Simulation summary

bare W(110), band of the bend of CH bonded to two C and Ru (mixed with the C-C stretch of CH bonded to two C and Ru; the 4th highest in wavenumber of 6 such; 2 modes per cell) at the reacting site after the step RuCp2 → Ru(C5H5)* + C5H5*, 1.1 nm² cell
functional: r²SCAN+rVV10
remark: the product may have lower forms
share of the assigned vibration in the band: 56 %

amorphous InGaZnO4 surface with 6.9 OH groups per nm², band of the bend of OH bonded to Ga and In (mixed with the bend of OH bonded to two Zn; the 3rd highest in wavenumber of 4 such; one mode per cell) at the reacting site after the step O-H* + O-WF5* → (O)2WF4* + HF (earlier: WF6 binds at O-H and loses F as HF), cell covering 1.2 square nanometres
functional: r²SCAN+rVV10
remark: one small patch, and a learned potential made the glass; the product may have lower forms
share of the assigned vibration in the band: 69 %

hydroxylated α-Al2O3(0001), with 15.3 bridging OH per nm², band of the antisymmetric Hf-O stretch of O bonded to two Al and Hf (mixed with the bend of OH bonded to two Al; skeletal bend at Al bonded to six O; the lower in wavenumber of 2 such; one mode per cell) at the reacting site after the step O-H* + (O)2HfCl2* → (O)3HfCl* + HCl (earlier: HfCl4 binds at O-H and loses Cl as HCl, then the grafted group loses Cl as HCl to another O-H), 1.4 nm² cell
functional: r²SCAN+rVV10
remark: the product may have lower forms; less sure, as it couples to atoms that were held
share of the assigned vibration in the band: 31 %

clean germanium (100) surface with p(2×2) dimer buckling, band of the skeletal bend at N bonded to two C and Ge (mixed with the skeletal bend at Ge bonded to three Ge and N; one mode per cell) at the reacting site after the step Hf(NEtMe)4 → Hf(NEtMe)3* + NEtMe*, cell covering 1.3 square nanometres
functional: r²SCAN+rVV10
remark: the product may have lower forms
share of the assigned vibration in the band: 35 %